Computed values

reaction MoOCl4* + SiH3* → MoOCl3* + SiH3Cl* on Mo/Si-terminated tetragonal MoSi2(110); rev-vdW-DF2 (remark: this method missed its lab check; the barrier may be too low, as DFT didn't follow the whole path); activation barrier from the separately adsorbed reactants 0.31 eV
reaction Mo(CH2CHCH2)Cp(CO)2* + O* → MoCp(CO)2* + CH2CH(CH2)O* on Mo(321); r²SCAN+rVV10//rev-vdW-DF2 (remark: the same calculation in rev-vdW-DF2 missed its lab check; the barrier may be far too high, as the path may not begin at the reactant's lowest pose; only an estimate, as no saddle converged); activation barrier from the separately adsorbed reactants 3.30 eV
cyclo[CH(O)CH₂CH₂CHCHCH₂CH₂CH]* + O* → cyclo[CCH₂CH₂CH(O)CHCH₂CH₂CH]* + OH* on Rh(211); optB88-vdW//rev-vdW-DF2 (remark: the same calculation in rev-vdW-DF2 missed its lab check); activation barrier from the separately adsorbed reactants 1.21 eV
the reaction SiF* + H* → HF* + Si* on Si-terminated CoSi2(111); r²SCAN+rVV10//rev-vdW-DF2 (remark: the same calculation in rev-vdW-DF2 missed its lab check); activation barrier from the separately adsorbed reactants 2.69 eV
reaction Rh(acac)2* + H* → Rh(acac)* + Hacac* on Si-terminated MnP-type RhSi(011) (axes b < a < c), Hacac: acetylacetone (enol), acac: acetylacetonate; r²SCAN+rVV10//rev-vdW-DF2 (remark: the same calculation in rev-vdW-DF2 missed its lab check); activation barrier from the separately adsorbed reactants 1.54 eV
reaction Co(acac)* + H* → Co* + Hacac* on Co/Si-terminated CoSi(100), Hacac: acetylacetone (enol), acac: acetylacetonate; rev-vdW-DF2 (remark: this method missed its lab check; the saddle is only one stage's, and another may be higher; DFT didn't follow the whole path); activation barrier from the separately adsorbed reactants 1.87 eV
I* + NH₃* → HI* + NH₂* on Al-terminated θ-CuAl₂(001); r²SCAN+rVV10//rev-vdW-DF2 (remark: the same calculation in rev-vdW-DF2 missed its lab check; the barrier may be too low, as DFT didn't follow the whole path; a lower minimum lies just before the saddle); activation barrier from the separately adsorbed reactants 2.10 eV
elementary step CH₃C(C)C(CH₂)CH₂* + O* → CH₃C(C)C(CH)CH₂* + OH* on Ru(101̄5); rev-vdW-DF2 (remark: this method missed its lab check; a much lower path may exist); activation barrier from the separately adsorbed reactants 1.92 eV
bimolecular surface reaction of WO₂Cl₂ and BH₂ adsorbates to WO₂Cl and BH₂Cl adsorbates on the (110) face of tungsten; rev-vdW-DF2 (remark: this method missed its lab check; a pose with a barely broken bond is lower; an earlier saddle may be higher); activation barrier from the separately adsorbed reactants 0.55 eV
the reaction TiCpCl3* + AlCl3* → TiCpCl2* + AlCl4* on Al-terminated Al3Ti(110); r²SCAN+rVV10//rev-vdW-DF2 (remark: the same calculation in rev-vdW-DF2 missed its lab check; may include the slab's own magnetism; a lower path, on which other bonds change too, may exist); activation barrier from the separately adsorbed reactants 0.64 eV
reaction TaF₅* + H* → TaF₄* + HF* on Al-terminated Al₃Ta(110); RPBE//rev-vdW-DF2 (remark: the saddle has no imaginary mode on a rigid slab); activation barrier from the separately adsorbed reactants 1.63 eV
elementary step SiBr* + H* → HBr* + Si* on NbSi₂(101̄2) with Si termination; r²SCAN+rVV10//rev-vdW-DF2 (remark: the same calculation in rev-vdW-DF2 missed its lab check; the saddle has no imaginary mode on a rigid slab); activation barrier from the separately adsorbed reactants 2.01 eV
reaction AlH3Cl* + Cu* → AlH2Cl* + CuH* on Cu(111); rev-vdW-DF2 (remark: this method missed its lab check; the saddle is only one stage's, and another may be higher; DFT didn't follow the whole path); activation barrier from the separately adsorbed reactants 0.24 eV
Al-terminated γ-TiAl(110) surface reaction Ti(CH₃)Cl₃* + Al(N(CH₃)₂)3* → Ti(CH₃)Cl₂* + Al(N(CH₃)₂)3Cl*; optB88-vdW//rev-vdW-DF2 (remark: the same calculation in rev-vdW-DF2 missed its lab check); activation barrier from the separately adsorbed reactants 1.08 eV
reaction Ti(N(CH3)2)CpN* + H* → TiCpN* + HN(CH3)2* on N/Ti-terminated TiN(100); r²SCAN+rVV10//rev-vdW-DF2 (remark: the same calculation in rev-vdW-DF2 missed its lab check; the saddle is only one stage's, and another may be higher; DFT didn't follow the whole path); activation barrier from the separately adsorbed reactants 1.57 eV
elementary step CH₂CH* + O* → C₂H₂* + OH* on Pt(111); RPBE//rev-vdW-DF2; activation barrier from the separately adsorbed reactants 1.23 eV
cyclo[C(CHC)CHCHCHCH]* + O* → cyclo[C(CHC)CCHCHCH]* + OH* on Ir(111); rev-vdW-DF2 (remark: this method missed its lab check; the barrier may be too low, as DFT didn't follow the whole path); activation barrier from the separately adsorbed reactants 1.50 eV
reaction TiI4* + Si* → TiI3* + SiI* on Si-terminated C49-TiSi2(021) (axes a < c < b); RPBE//rev-vdW-DF2 (remark: the surface itself rearranges); activation barrier from the separately adsorbed reactants 0.13 eV
reaction Ru(Me-amd)2(CO)2* + H* → Ru(Me-amd)(CO)2* + HMe-amd* on Ru/Si-terminated CsCl-type RuSi(110), HMe-amd: N,N'-dimethylacetamidine, Me-amd: N,N'-dimethylacetamidinate; rev-vdW-DF2 (remark: this method missed its lab check; the saddle is only one stage's, and another may be higher; DFT didn't follow the whole path); activation barrier from the separately adsorbed reactants 0.40 eV
elementary step CH₃CC* + O* → CH₂CC* + OH* on Co(0001); rev-vdW-DF2 (remark: this method missed its lab check); activation barrier from the separately adsorbed reactants 1.37 eV
reaction Ta(N(CH3)2)4N* + H* → Ta(N(CH3)2)3N* + HN(CH3)2* on N-terminated ε-TaN(10-11); RPBE//rev-vdW-DF2; activation barrier from the separately adsorbed reactants 2.20 eV
elementary step NH* + O* → OH* + N* on Al₃Sc(111) with mixed Al/Sc termination; rev-vdW-DF2 (remark: this method missed its lab check); activation barrier from the separately adsorbed reactants 1.67 eV
reaction Mo((CH3)3CNH)(NH2)* + H* → Mo(NH2)* + (CH3)3CNH2* on Mo/N-terminated β-Mo2N(001); r²SCAN+rVV10//rev-vdW-DF2 (remark: the same calculation in rev-vdW-DF2 missed its lab check; the program warned about an electronic state; only an estimate, as no saddle converged); activation barrier from the separately adsorbed reactants 1.77 eV
the reaction Ni(tmeda)Cl* + Al(CH3)3Cl* → Ni(tmeda)(CH3)Cl* + Al(CH3)2Cl* on Al/Ni-terminated NiAl(110), tmeda: tetramethylethylenediamine; rev-vdW-DF2 (remark: this method missed its lab check; the barrier may be far too high, as the path may not begin at the reactant's lowest pose; only an estimate, as no saddle converged; further bonds break past the saddle); activation barrier from the separately adsorbed reactants 2.56 eV
reaction NH₂* + O* → NH* + OH* on the Al/Ir-terminated IrAl(110) surface; r²SCAN+rVV10//rev-vdW-DF2 (remark: the same calculation in rev-vdW-DF2 missed its lab check); activation barrier from the separately adsorbed reactants 0.96 eV
reaction Ru(Me-amd)2* + H* → Ru(Me-amd)* + HMe-amd* on Al-terminated RuAl(100), HMe-amd: N,N'-dimethylacetamidine, Me-amd: N,N'-dimethylacetamidinate; rev-vdW-DF2 (remark: this method missed its lab check; only an estimate, as no saddle converged); activation barrier from the separately adsorbed reactants 1.98 eV
formation of SiH₃* and HCl* from SiH₄* and Cl* on the Si-terminated (011) facet of IrSi (unit cell with b < a < c); optB88-vdW//rev-vdW-DF2 (remark: the same calculation in rev-vdW-DF2 missed its lab check); activation barrier from the separately adsorbed reactants 1.39 eV